Simulation summary

Sc2PbSnO6 (P4/mmm); r2SCAN (remark: doubtful: two programs disagree under PBEsol); density of states within about 0.2 eV of the Fermi energy: 0.495 states/eV per atom
Mg10TlCd (C2); PBE; calculated bandgap energy: 0.00 eV
CoAl3 (Pm-3m); PBEsol; softest optical mode frequency at q = 0 (negative if unstable): 150.9 cm⁻¹
GeBiSb3S7 (P3m1); PBE; direction-averaged hole mass mh (harmonic mean): 0.364 m_e
AlB3N2P2 (Imm2); PBE+D3(BJ); formation energy: -0.21 eV atom⁻¹
TiNbNi4 (F-43m); LDA; density of states within about 0.2 eV of the Fermi energy: 1.561 states/eV per atom
PdTe2 (P-3m1), at 1 GPa; LDA; density of states within about 0.2 eV of the Fermi energy: 0.494 states/eV per atom
PdAuAg6 (P4/mmm); PBEsol; volume per atom: 16.4 A^3/atom